cubic Pd4Au3Hg (Im-3m) was studied in r²SCAN, where its εd of occupied Au states equals -3.75 eV.
tetragonal PdPtAu (P4/nmm) was studied in r²SCAN, where its εd of occupied Au states equals -4.13 eV.